Simulation summary

Ti₃SiC₂ (space group P6₃/mmc, No. 194), vacancy-mediated Y diffusion, on the Si sublattice, in a pair with one Si vacancy by r2SCAN (remark: this method missed its lab check) -> E_a for diffusion at constant c_v 1.10 eV
MoO2Br2 adsorbed on Si-terminated Mo3Si(110) precovered with 11.8 O per nm², 1.35 nm² cell by RPBE//rev-vdW-DF2 (remark: the same calculation in rev-vdW-DF2 missed its lab check on clean surfaces; the surface itself rearranges; the layer rearranges into a higher form than its reference, and a lower one may exist; the layer has a lower arrangement that the search missed) -> surface binding energy of the adsorbate, E_b (negative if bound) 0.11 eV
bare Cu(111), C atom (bonded to 2 H, C and P) of intact adsorbed BuPO3H2, coverage 0.67 per nm² by r2SCAN+rVV10 -> shortest C–H bond length 1.09 Å, longest C–H bond length 1.10 Å, bond distance R(C–C) 1.53 Å, C-P bond distance 1.78 Å, Δz above the uppermost heavy atom of the adsorbate-free surface 3.5 Å
monoclinic HfO₂, pair made of Lu incorporated on the Hf sublattice and F incorporated on the O sublattice, charge-state-specific ground-state geometry by HSEsol (remark: not checked against measurements) -> relaxation volume in charge state 0 4.8 Å^3, strain derivative of the formation energy in charge state 0 under tensile biaxial strain in the (001) plane -79 meV/%, formation energy change per unit tensile strain under [100] uniaxial stress, defect charge 0 -35 meV/%
1T-HfS₂-monolayer-supported Al3 cluster, lowest-energy isomer identified, without surface reaction by PBEsol (remark: the same calculation in r2SCAN+rVV10 missed its lab check; the flat form isn't level) -> E_b/n relative to isolated adatoms (positive = attractive) -0.03 eV, energy required to detach a single atom from the cluster onto the bare surface as an isolated adatom 0.06 eV, energy per atom relative to the bulk metal 0.99 eV, E_bind per atom, free-atom reference (positive = stable) 2.82 eV
amorphous HfO2 on amorphous SiO2, interstitial O (charge 0; 1.8 Å into the amorphous HfO2 from the interface; nearest its centre are O at 0.0 Å, Hf at 2.1 Å and Hf at 2.2 Å) in a stack by PBEsol on HSE06 geometries (remark: atoms' shifts narrowly missed their lab check; one small model of the interface; includes a wider rearrangement of the stack; atoms move off their sites) -> O 1s ΔBE due to the defect (initial state, single atom, r = 2.7 Å from the defect centre) 0.12 eV, O 1s ΔBE due to the defect (initial state, single atom, r = 2.8 Å from the defect centre) 0.43 eV, O 1s ΔBE due to the defect (initial state, single atom, r = 2.9 Å from the defect centre) 0.09 eV, O 1s ΔBE due to the defect (initial state, single atom, r = 3.0 Å from the defect centre) 0.10 eV, initial-state contribution to the defect-induced O 1s binding-energy shift ΔE_B of an individual atom 3.1 Å from the defect center (algebraically 3rd highest of 3 distinct shifts at that distance) 0.15 eV, defect-induced O 1s BE shift without final-state effects (one atom 3.1 Å from the defect center, 2nd highest signed value of the 3 site types there) 0.35 eV
zinc-blende ZnSe (space group F-43m), vacancy of Zn next to interstitial H, in its lowest form at each charge by DD-r2SCAN (remark: not checked against measurements) -> relaxation volume of the defect with charge -1, electron chemical potential at the VBM -6.0 Å^3, V_rel (q = -1, E_F = CBM) -17.2 Å^3, formation energy shift per percent of tensile biaxial (001) strain, q = -1, at E_F = E_V 21 meV/%, strain derivative of the defect formation energy for uniaxial stress along [110] (tensile strain positive), charge state -1, E_F at the VBM, minimum over defect orientations 4 meV/%, max ∂E_form/∂ε for [110] uniaxial stress, tension positive, maximum taken over orientations, charge state q = -1, ε_F = VBM 17 meV/%
V_O–NH complex near the a-Al₂O₃/β-Ga₂O₃(2̄01) interface, depth in a-Al₂O₃ = 1.1 Å, relative to interface 1 by HSE06 (remark: one site in one model; the passivant doesn't stay bonded at the defect; this method missed its lab check) -> a_iso (14N, atom with the most spin, q = +3) 31.4 MHz
protolytic ligand substitution of ReF₆(g) with (CH₃)₃CNH₂(g) that produces Re((CH₃)₃CNH)F₅(g) and releases HF(g) by PW6B95-D3(BJ)//ωB97X-D3(BJ) (remark: the same calculation in ωB97M-V missed its lab check on activation energies; strong spin-orbit coupling is left out) -> H(TS) − H(separated reactants) at 298 K on the doublet (S = 1/2) surface 42.8 kJ/mol
β-Si₃N₄(0001) with 6.0 NH₂/nm² and 6.0 NH/nm², band of the scissor of NH2 bonded to Hf and Si (mixed with the scissor of NH2 bonded to Hf; 3 modes per cell) at the reacting site before the step N-HfCl(NH2)2* + NH3 → N-Hf(NH2)3* + HCl (earlier: HfCl4 binds at N-H and loses Cl as HCl, then NH3 replaces the grafted group's Cl with NH2, releasing HCl (twice)), computational cell 1.5 nm² in area by r2SCAN+rVV10 (remark: such values missed their lab check in r2SCAN+rVV10) -> ω_harm (lowest mode of the band) 1564 cm⁻¹, ω_harm (highest mode of the band) 1594 cm⁻¹, harmonic infrared absorption frequency for surface-normal polarisation 1569 cm⁻¹, infrared absorption wavenumber (harmonic approx., in-plane field) 1578 cm⁻¹
cubic CaF₂, Ca vacancy, spin state with total moment 0 μB for defect charge 0 and 1 μB for defect charge -1 by HISS (remark: a lower electronic state was found; one vibration describes it poorly; such values missed their lab check) -> Huang–Rhys factor in charge state 0, starting from the geometry of charge state -1 120, effective phonon frequency ħΩ for charge state 0 in the 0/-1 configuration coordinate diagram 27 meV, Huang–Rhys factor in charge state -1, starting from the geometry of charge state 0 150, effective phonon frequency ħΩ for charge state -1 in the 0/-1 configuration coordinate diagram 39 meV
aqueous conversion of [Sc(C3H2O4)2(H2O)2]⁻ (octahedral, singlet, ligand bound by 4 carboxyl O) to [Sc(C3H2O4)2(H2O)3]⁻ (pentagonal bipyramidal, singlet, ligand bound by 4 carboxyl O), balanced by liquid water; ligand, in any protonation state: malonate by LC-ωPBE-D3(BJ)/SMD//B3LYP-D4 with no outer waters (remark: not checked against measurements) -> standard Gibbs free energy change at 25 °C 35.3 kJ/mol
amorphous In-Zn-O with In:Zn = 2:1, Zn atom (bonded to 4 O at 1.93 to 2.13 Å), pristine structure from quench run 5 by r2SCAN (remark: such values missed their lab check; a learned potential made the glass) -> ⁶⁷Zn NQCC (C_Q) -20.6 MHz, η_Q 0.37
amorphous Si₂N₂O slab with 1.7 NH₂/nm², 3.4 OH/nm² and 3.4 NH/nm² on its surface, Al atom (bonded to 3 C, and to O of the surface) of intact adsorbed AlMe3, adsorbed at an areal density of 0.85/nm² by HSE06 ΔSCF on r2SCAN+rVV10 geometries (remark: its lab check passed, but had no case like this; one small patch, and a learned potential made the glass; the surface is metastable, as it has a lower form; its calibration, in a metal, may not carry over) -> E_B(Al 2p3/2) (adsorbate-free surface E_vac = 0, calibrated to one experimental line) 77.11 eV
SiO₂(101) (α-cristobalite, 4.9 single silanols/nm²), band of the C-H stretch of CH2 bonded to C and N (the lower in wavenumber of 2 such; one mode per cell) at the reacting site before the step O-Hf(NEtMe)(OH)2* + H2O → O-Hf(OH)3* + HNEtMe (earlier: Hf(NEtMe)4 binds at O-H and loses NEtMe as HNEtMe, then H2O replaces the grafted group's NEtMe with OH, releasing HNEtMe (twice)), computational cell 1.6 nm² in area by rev-vdW-DF2 (remark: such values missed their lab check in r2SCAN+rVV10) -> harmonic frequency 2872 cm⁻¹
amorphous form of Ga₂O₃, O atom (neighbours Ga at 1.80 Å (which has 3 O), Ga at 1.83 Å (4 O), Ga at 2.17 Å (5 O); 2.6 Å from the defect) at an O vacancy holding two H (charge 0; as two H on metals; the missing O was bonded to 3 Ga; nearest metals Ga at 1.8 Å, Ga at 1.9 Å, Ga at 2.0 Å, Ga at 2.8 Å and Ga at 3.2 Å) by HSE06 on r2SCAN geometries (remark: such values missed their lab check; a learned potential made the glass) -> ¹⁷O QCC (C_Q) 5.97 MHz, η_Q 0.27
bare iridium (111) substrate, band of the bend of CH bonded to two C and Ir (mixed with the C-C stretch of CH bonded to two C and Ir; the highest in wavenumber of 5 such; 2 modes per cell) at the reacting site after the step RuCp2 → Ru(C5H5)* + C5H5*, computational cell 1.0 nm² in area by r2SCAN+rVV10 (remark: such values missed their lab check in r2SCAN+rVV10; the product may have lower forms) -> ω_harm (lowest mode of the band) 1359 cm⁻¹, ω_harm (highest mode of the band) 1390 cm⁻¹
interstitial O near the interface of amorphous HfO2 on amorphous In3GaZn2O8, 5.1 Å into the amorphous HfO2 from interface 1, bonded to 3 Hf + 1 O at charge +2, bonded to 3 Hf at charge -2 by HISS (remark: one site in one model; the glass itself may hold the carrier; the defect moves or rebonds away from this site; the same calculation in HSE06 missed its lab check) -> +2/0 CTL referenced to the VBM of amorphous In₃GaZn₂O₈ 0.10 eV
amorphous Ga-Zn oxide (Ga:Zn = 1:1), O atom (bonded to 1 Ga and 3 Zn at 1.82 to 2.13 Å), defect-free, quenched sample 5 by r2SCAN (remark: such values missed their lab check; a learned potential made the glass; the sign means little, as η is near 1) -> ¹⁷O QCC (C_Q) 1.05 MHz, η_Q 0.93
reaction Co(tmeda)Cl2* + Si* → Co(tmeda)Cl* + SiCl* on Co/Si-terminated CoSi2(110), tmeda: tetramethylethylenediamine by rev-vdW-DF2 (remark: this method missed its lab check) -> reaction barrier referenced to the separately adsorbed reactants 0.56 eV
amorphous Al2O3 with 7.2 F per nm², etch step *AlF2 + *O + HF(g) + H2O(g) → *AlF2-F + *O-H + H2O(g), where F is shared with Al (HF splitting its H-F bond over AlF2 and O, with H2O as the proton's relay), at a site with one Al that starts bonded to F at 1.65, F at 1.72, O at 1.79 and O at 1.82 Å, 1.11 nm² cell by RPBE//r2SCAN+rVV10 (remark: not checked against measurements; one patch of a glass that a learned potential made; one site of one small amorphous model; the surface is metastable, as it has a lower form) -> total binding energy of the two coadsorbed reactants relative to the free molecules and surface (negative if bound) -1.53 eV
product-side complex on the gas-phase ligand-exchange pathway from GaF₃ + Ga(CH₃)₃ to Ga(CH₃)F₂ + Ga(CH₃)₂F, singlet spin state by ωB97X-D3(BJ) -> d(Ga–F) for the bond broken by the reaction 1.91 Å, Ga-F MBO (bond broken on reaction) 0.54, d(Ga–C) for the bond broken by the reaction 4.48 Å, Ga-C MBO (bond broken on reaction) 0.00, separation of the gallium and carbon atoms between which the reaction forms a bond 1.93 Å, Mayer bond order of the Ga–C bond formed in the reaction 1.12
second intermediate in the aqueous cleavage of the Si-N bond of Si(CH3)(NH2)2-NHSiH3 (a cluster model of SiCN) by HO2⁻ (keeping its O-O bond), 3 further explicit waters, etchant at 1 mol/L, associative path; at this point: adduct by B3LYP-D4/C-PCM -> d(Si–N) for the bond to the leaving group 2.111 Å, new Si–O bond length 1.813 Å, angle between the newly formed bond and the leaving-group bond 179 degrees
InAs (F-43m) with P on 1.56% of the As sites (2.8×10²⁰ cm⁻³), periodic array of neutral dopants, at the undoped r2SCAN+rVV10 lattice, no spin-orbit coupling by TASK on r2SCAN geometries (remark: not checked against measurements) -> no. of free carriers per dopant (host conduction or valence band) 0.00
hydroxylated rutile SnO2(110), with 4.7 terminal OH and 4.7 bridging OH per nm², reaction O-ZnCl* + H2O → O-Zn(OH)* + HCl (co-reactant's ligand exchange; following O-H* + ZnCl2 → O-ZnCl* + HCl; the grafted Zn is bonded to one O and one OH of the surface), 1.29 nm² cell by r2SCAN+rVV10 (remark: other bonds change too; sensitive to the slab's thickness) -> change in the reaction energy on including ZPE, for separated reactants going to separated products -0.01 eV
NbN (space group Fm3̄m, No. 225), compressive loading in the [111] direction, uniaxial stress state by PBEsol (remark: in r2SCAN the structure is unstable, or nearly so, even before it's strained) -> compressive Cauchy stress at a compressive strain of 12% 32.7 GPa, compressive Cauchy stress at a compressive strain of 14% 35.2 GPa, compressive Cauchy stress at a compressive strain of 16% 37.0 GPa, compressive Cauchy stress at a compressive strain of 18% 37.4 GPa, compressive Cauchy stress at a compressive strain of 19% 36.9 GPa, compressive Cauchy stress at a compressive strain of 20% 36.0 GPa
As-doped γ-InSe (space group R3m), 3.12% As on the Se sublattice, 5.3×10²⁰ cm⁻³, bulk layered, fixed cell of the undoped crystal (r2SCAN+rVV10), periodic neutral dopants, lower-half site (along z) with 3 In nearest neighbors, 3m site, SOC excluded by HSE06 on r2SCAN+rVV10 geometries (remark: this method missed its lab check; another form is close in energy, and other methods may prefer it) -> Moss–Burstein shift from rigid-band doping of the pure host to the same hole concentration 0.624 eV, optical m* (undoped host, RBA, same hole density p) 0.529 m_0, unscreened plasma frequency ħω_p (rigid-band model of the undoped host, same hole density) 1.18 eV
the gas-phase insertion Ni(tmeda)Cl2 + SiF2 → Ni(SiClF2)(tmeda)Cl, tmeda: tetramethylethylenediamine by PBE0-D3(BJ)//ωB97X-D3(BJ) (remark: the same calculation in ωB97M-V missed its lab check on transition metals' reaction enthalpies) -> ΔH of reaction at 298 K -139.4 kJ/mol
As_Ti in C49-TiSi₂(021) (Si termination, site depth 4.2 Å), a shortest, c intermediate, b longest axis by r2SCAN+rVV10 on rescaled rev-vdW-DF2 geometries (remark: the same calculation in rev-vdW-DF2 missed its lab check on pure metals; the real surface would probably be partly covered by its own adatoms) -> substitution energy of As for Ti (As referenced to gas-phase AsH₃ minus 3/2 H₂, Ti to solid Ti) 4.43 eV
c-Si, pair made of a F interstitial and a substitutional S impurity, spin state with total moment 0 μB for defect charge +1 and 1 μB for defect charge 0 by HSE06 (remark: it has rearranged away from the named sites; depends on the cell's size) -> trap level E_t − E_v (0/+) 1.09 eV, trap depth E_c − E_t (0/+) 0.05 eV
clean Mo(110) surface after addition of 3.6 F/nm², recoil ejection of MoF from the surface, outward normal recoil on the MoF moiety as a whole, bridging ligands shared with neighbours included, surface coordination 10 Mo-Mo/2 F-Mo, Mo 1.43 Å down from the highest atom, 0.84 nm² surface cell, 0 K, 9.093 eV, one trajectory by r2SCAN molecular dynamics -> peak force opposing MoF ejection 3.68 eV/Å, increase in MoF height at maximum force F_max 0.81 Å, MoF exit angle relative to the normal as it clears the surface 25 degrees, surface-parallel component of the MoF translational energy at escape 0.05 eV, E_kin (rot. + vib.) of the outgoing MoF as it escapes the surface 0.61 eV, kinetic energy of the substrate when the MoF group clears the surface 0.42 eV
diffusion of the pair of substitutional B and a vacancy on Si sites in bulk tetragonal MoSi2 by RPBE (remark: the same calculation in r2SCAN missed its lab check) -> diffusion barrier 0.55 eV